When the Si-O pair (Si on Al's site and interstitial O) in cubic aluminum (space group Fm$\bar{3}$m, #225) (108-site supercell, pair distance 1.88 Å, no shared host neighbors, O coordinated to 3 Al) is calculated with DFT (r2SCAN), the V$_{rel}$(pair) − ΣV_rel(isolated defects) is -0.3 Å3, the max. displacement of a matrix atom is 0.14 Å, the partial charge on silicon from Bader analysis is -1.02 e, the shortest silicon-aluminum distance is 2.70 Å, the Si off-site displacement is 0.21 Å and the partial charge on oxygen from Bader analysis is -1.83 e.

We ran ωB97X-D3(BJ) on gaseous TeMeCl⁻ (doublet, anion of: chloro(methyl)tellurium) and found that its zero-point energy is 1.006 eV, its min. harmonic vib. freq. is 82 cm^-1 and its highest harmonic frequency ω$_{max}$ is 3189 cm^-1.

We ran HSE06 on r2SCAN geometries on vacancy-mediated Co diffusion in cubic titanium nitride (space group Fm$\bar{3}$m, #225) (substituting for Ti, as a complex with a vacant Ti site) (remark: not checked against measurements; a hybrid on so coarse a k-mesh is unreliable in a metal; activation energies built on it missed their lab check) and found that its migration energy for three-dimensional diffusion is 3.14 eV.

When an O atom (in C4H12NO3Si; bonded to 2 O) of the adsorbed product of the step O-SiMe2(NMe2)* + O3 → O-SiMe(NMe2)(CH2-OOOH)* (earlier: SiMe2(NMe2)2 binds at O-H and loses NMe2 as HNMe2) on α-cristobalite SiO2(101) with 4.9 single silanols per nm² (coverage 0.61 per nm²) is calculated with HSE06 ΔSCF on r2SCAN+rVV10 geometries (remark: its lab check passed, but had no case like this; the product may have lower forms; less sure, as electrons probably drifted into a level that the hole pulls down), the O 1s core ionization energy (relative to the vacuum level of the surface with no adsorbate, calibrated using one experimental peak) is 540.46 eV and the O 1s core-level shift with respect to the substrate line is 2.51 eV.

We ran r2SCAN+rVV10 on Pb_S defect in a free-standing 2H-MoS$_{2}$ monolayer (remark: such values missed their lab check) and found that its acceptor ionization energy (0/-1) is 1.46 eV, its acceptor level (0/-1) below E$_{c}$ is 0.31 eV, its (0/-1) charge transition level relative to the vacuum level is -4.70 eV, its double acceptor level (-1/-2) above E$_{v}$ is 2.39 eV, its double acceptor level (-1/-2) below E$_{c}$ is -0.62 eV and its (-1/-2) charge transition level relative to the vacuum level is -3.77 eV.

We ran DFT (r2SCAN) on the fcc Cu(111) / Y-terminated C15 Al2Y(111) junction (sequence from the lowest layer up, 19:4 near-coincidence of surface cells, strains within 0.4%, 23° rotation between one crystal's close-packed rows and the next's) (remark: an idealized interface) and found that its Bader charge transfer per unit area, bottom Cu (positive when this Cu donates electrons) is -8.6 e/nm² and its net Bader charge per unit area of the upper Al$_{2}$Y is 8.6 e/nm².

We ran PBEsol ΔSCF on r2SCAN+rVV10 geometries on a surface Mo atom (bonded to 2 O and 10 Mo, and to Ge of the adsorbate; 1.1 Å below the adsorbate-free surface's top heavy atom) beside reacted GeH4 (split into GeH3 (on Mo) and H (on Mo)) on p(2×1)-O/Mo(110) (0.5 ML, threefold hollow) (surface coverage 0.89 nm⁻²) (remark: its lab check passed, but had no case like this; other products may be lower) and found that its Mo 3d5/2 XPS peak position on a Fermi-referenced binding-energy scale calibrated with one measured line is 228.18 eV and its Mo 3d5/2 core-level shift with respect to the substrate line is 0.29 eV.

We ran detailed balance with unit sticking on optB88-vdW//rev-vdW-DF2 on surface-bound SiH$_{3}$I on silicon-terminated NiSi$_{2}$(111) (remark: the same calculation in rev-vdW-DF2 missed its lab check on binding energies) and found that its log₁₀ of the desorption rate coefficient in s⁻¹ at 200 °C is 11.2, its log₁₀ of the desorption rate coefficient in s⁻¹ at 300 °C is 11.8 and its log₁₀ of the desorption rate coefficient in s⁻¹ at 400 °C is 12.3.

When titanium-doped wurtzite Al$_{0.75}$Sc$_{0.25}$N (12.5% of the cation sites) with 4.17% compensating cation vacancies (stress-free, Al$_{28}$Sc$_{12}$Ti$_{6}$N$_{48}$ SQS supercell, one configuration) is calculated with DFT (r2SCAN) (remark: not checked against measurements), the cell parameter a is 3.300 Å and the c-axis lattice parameter is 4.806 Å.

When the reaction HfI4 → HfI3* + I* (with one of the surface's OH pulled off it and onto the Hf in the product's settled form) on Cu$_{2}$O(100) with 5.6 bridging OH per 100 Å² (model for the native oxide on copper) (1.43 nm² supercell, gas pressure 10 Pa) is calculated with transition-state theory on HSE06-D3(BJ)//r2SCAN+rVV10 (remark: r2SCAN+rVV10 missed its lab check on sticking probabilities; a lower path may exist; includes a rearrangement of the surface; the saddle covers only part of the step), the log10 of the net turnover frequency in s⁻¹ at 150 °C, neglecting competing reactions is 4.0, the log10 of the net turnover frequency in s⁻¹ at 250 °C, neglecting competing reactions is 3.9, the log10 of the net turnover frequency in s⁻¹ at 350 °C, neglecting competing reactions is 3.9 and the log10 of the net turnover frequency in s⁻¹ at 450 °C, neglecting competing reactions is 3.9.

When an O atom (bonded to 2 In and 1 Ga at 1.82 to 2.15 Å) in amorphous oxide of In and Ga in the atomic ratio 3:1 (pristine structure from quench run 3) is calculated with DFT (r2SCAN) (remark: such values missed their lab check; a learned potential made the glass), the oxygen-17 quadrupolar coupling C_Q is 5.45 MHz and the asymmetry parameter η of the electric field gradient tensor is 0.06.

When gaseous IrCl3(OH)⁺ (singlet, cation of: trichloro(hydroxo)iridium) is calculated with ωB97X-D3(BJ), the shortest center-to-ligand Ir-Cl distance is 2.135 Å, the largest Ir–Cl separation between centre and ligand is 2.200 Å, the distance between the iridium and oxygen atoms is 1.805 Å, the minimum Cl-Ir-Cl angle is 97 degrees, the largest ∠Cl–Ir–Cl is 118 degrees and the Cl-Ir-O bond angle (min.) is 94 degrees.

When a rutile cell of 8 TiO$_{2}$ formula units in which zirconium replaces 1 of the titanium atoms ((001) epitaxial film at a biaxial misfit strain of 0%, C2/m phase) is calculated with r2SCAN+rVV10 (remark: not checked against measurements), the Zr effective coordination number is 6, the largest deviation of Zr from its ideal lattice site is 0.00 Å and the largest deviation of O from its ideal lattice site is 0.13 Å.

We ran ωB97X-D3(BJ) on gaseous RuBr3⁺ (triplet, cation of: ruthenium tribromide) (remark: a ground state's spin is unsure) and found that its distance from central Ru to ligand Br is 2.231 Å and its angle Br-Ru-Br is 113 degrees.

We ran rev-vdW-DF2 on CCC(CH2)CO adsorbed on Ru(10-15) and found that its minimum bond length from adsorbed-species carbon to surface ruthenium is 2.04 Å, its minimum bond length from adsorbed-species oxygen to surface ruthenium is 2.08 Å, its longest intra-adsorbate C-C bond length is 1.49 Å, its longest C-H bond length in the adsorbate is 1.10 Å and its C–O bond length in the adsorbate is 1.29 Å.

We ran r2SCAN+rVV10//rev-vdW-DF2 on SiCl2I2 adsorbed on Si-terminated ZrSi2(021) (axes c < a < b) (remark: the same calculation in rev-vdW-DF2 missed its lab check on binding energies) and found that its harmonic free energy of adsorption at 10 Pa and 200 °C is 0.63 eV, its harmonic free energy of adsorption at 10 Pa and 300 °C is 0.87 eV and its harmonic free energy of adsorption at 10 Pa and 400 °C is 1.12 eV.